Computed values

one Mg atom filling a single Si vacancy in the top atomic layer of the Si-terminated (011) facet of PtSi, indices refer to a cell with b < a < c; rev-vdW-DF2; signed vertical distance of Mg above the clean slab's top atoms: 0.23 Å; deviation of the magnesium atom from the regular lattice position: 0.23 Å; Mg–Pt nearest-neighbour distance: 2.65 Å; Mg–Si nearest-neighbour distance: 2.85 Å; Bader charge on Mg: 1.41 e; Δr_max (host atoms): 0.10 Å
Ir(111) with one Ir atom 4.4 Å below the surface replaced by Mg; rev-vdW-DF2; signed vertical distance of Mg above the clean slab's top atoms: -4.40 Å; deviation of the magnesium atom from the regular lattice position: 0.00 Å; Mg–Ir nearest-neighbour distance: 2.73 Å; Bader charge on Mg: 1.55 e; Δr_max (host atoms): 0.04 Å
Mg substituting for one Al atom at a depth of 5.5 Å in Al-terminated γ-TiAl(110), Miller indices refer to the four-atom cell; rev-vdW-DF2; signed vertical distance of Mg above the clean slab's top atoms: -5.52 Å; deviation of the magnesium atom from the regular lattice position: 0.03 Å; Mg–Al nearest-neighbour distance: 2.83 Å; Mg–Ti nearest-neighbour distance: 2.88 Å; Bader charge on Mg: 1.36 e; Δr_max (host atoms): 0.07 Å